rock-salt aluminium phosphide by DFT (PBEsol) -> ω_max(Γ) of the simulation cell 315.4 1/cm
In2AlGaSe4 (space group C2) by hybrid DFT (HSE06) -> ω_max(Γ) of the simulation cell 383.7 1/cm
Cs2CaICl3 (space group Immm) by PET-MAD-S 1.6 (machine-learned potential) -> ω_max(Γ) of the simulation cell 262.0 1/cm
Ba4SiGeO8 (space group Pmn2_1) by DFT (PBEsol) -> ω_max(Γ) of the simulation cell 889.1 1/cm
rock-salt yttrium monoarsenide (space group Fm-3m) by PET-OMat-S (machine-learned potential) -> ω_max(Γ) of the simulation cell 189.4 1/cm
V2MoRuN2 (space group C2) by PET-MAD-S 1.6 (machine-learned potential) -> ω_max(Γ) of the simulation cell 739.9 1/cm
titanium(II) selenide (space group P-6m2) by DFT (r2SCAN) -> ω_max(Γ) of the simulation cell 300.8 1/cm
GeSb3 (space group R-3m) by DFT (r2SCAN) -> ω_max(Γ) of the simulation cell 166.6 1/cm
Na2AuCoO4 (space group Cm), +1.5% (100) biaxial strain by hybrid DFT (HSE06) -> ω_max(Γ) of the simulation cell 693.0 1/cm, maximum spin magnetic moment on a single atom 1.742 Bohr magnetons, strain energy Es 1.909 meV atom⁻¹, mean biaxial stress (tension positive) 1.377 GPa
PdNiCuIn (space group P-1) by SevenNet-0 (machine-learned potential) -> ω_max(Γ) of the simulation cell 222.9 1/cm
ZrTi3N4O2 (space group Amm2) by DFT (r2SCAN) -> ω_max(Γ) of the simulation cell 886.1 1/cm, Zr2N2O–Ti2N2O mixing energy (I4/mmm endmembers as reference) 24.59 meV atom⁻¹
RbKNa2MgZn3P4 (space group Cm) by DFT (r2SCAN) -> ω_max(Γ) of the simulation cell 347.5 1/cm, K2Na2MgZn3P4–Rb2Na2MgZn3P4 mixing energy (Fmm2 endmembers as reference) 3.054 meV atom⁻¹
SnGeSSe (space group Cm) by DFT (r2SCAN) -> ω_max(Γ) of the simulation cell 237.0 1/cm
CoGa2Se4 (space group I-42m), -1.5% (001) biaxial strain by PET-OMat-S+D3(BJ) (machine-learned potential) -> ω_max(Γ) of the simulation cell 281.3 1/cm, strain energy Es 2.349 meV atom⁻¹, mean biaxial stress (tension positive) -1.077 GPa
In2PSb (space group C2/m) by PET-MAD-S 1.6 (machine-learned potential) -> ω_max(Γ) of the simulation cell 224.8 1/cm
NiAu4 (space group I4/m) by DFT (r2SCAN) -> ω_max(Γ) of the simulation cell 163.2 1/cm
Cd4MgZnSe5Te (space group Cm) by hybrid DFT (HSE06) -> ω_max(Γ) of the simulation cell 291.4 1/cm, Cd4Zn2Se5Te–Cd4Mg2Se5Te mixing energy (Cm endmembers as reference) 8.725 meV atom⁻¹
Mg4ZnCdO6 (space group C2/m) by DFT (r2SCAN) -> ω_max(Γ) of the simulation cell 576.9 1/cm, Mg2CdO3–Mg2ZnO3 mixing energy (Immm endmembers as reference) 8.287 meV atom⁻¹
ZnHgS2 (space group P-4m2) by DFT (PBEsol) -> ω_max(Γ) of the simulation cell 298.9 1/cm, ZnS–HgS mixing energy (F-43m endmembers as reference) 18.27 meV atom⁻¹
SnSi2O6 (space group Ima2) by DFT (PBEsol) -> ω_max(Γ) of the simulation cell 1142 1/cm
silicon(IV) selenide (space group P4_12_12) by PET-OMat-S (machine-learned potential) -> ω_max(Γ) of the simulation cell 385.4 1/cm
VCr3S6 (space group R-3) by GAM (remark: not the ground state) -> ω_max(Γ) of the simulation cell 302.7 1/cm, maximum spin magnetic moment on a single atom 3.314 Bohr magnetons
Mo2WB6 (space group R-3m) by PET-MAD-S 1.6 (machine-learned potential) (remark: doubtful: the cells may differ in a second way, such as a distortion that only some of them made, so their differences needn't come from the stated change) -> ω_max(Γ) of the simulation cell 808.0 1/cm
Pd3AgAuSn (space group Pm) by MACE-MPA-0 (machine-learned potential) -> ω_max(Γ) of the simulation cell 171.2 1/cm, Pd3Ag2Sn–Pd3Au2Sn mixing energy (Cmmm endmembers as reference) -5.658 meV atom⁻¹
Fe3AlGe2 (space group Cmmm) by SevenNet-l3i5 (machine-learned potential) -> ω_max(Γ) of the simulation cell 284.7 1/cm
Cd3ZnSe4 (space group I-42m) by Stillinger-Weber (force field) -> ω_max(Γ) of the simulation cell 301.1 1/cm
SrLaF5 (space group C2/c) by DFT (PBEsol) -> ω_max(Γ) of the simulation cell 423.7 1/cm
yttrium sesquiselenide (space group Fddd) by PET-OMAD-S (machine-learned potential) -> ω_max(Γ) of the simulation cell 226.7 1/cm
Te3Se5O18 (space group R3) by r²SCAN+D3(BJ) -> ω_max(Γ) of the simulation cell 794.1 1/cm, Te4O9–Se4O9 mixing energy (R-3 endmembers as reference) 49.80 meV atom⁻¹
CsLi2Cl3 (space group Immm) by DFT (PBEsol) -> ω_max(Γ) of the simulation cell 353.6 1/cm
Ta2Nb2NiPd (space group P4mm) by DFT (r2SCAN) (remark: doubtful: the k-mesh, or the interpolation on it, may be too coarse) -> ω_max(Γ) of the simulation cell 250.8 1/cm
Ba3CaFeRuO9 (space group P3m1) by DFT (PBEsol) (remark: doubtful: the cells may be in different spin or electronic states, so their differences needn't come from the stated change) -> ω_max(Γ) of the simulation cell 756.9 1/cm, maximum spin magnetic moment on a single atom 1.986 Bohr magnetons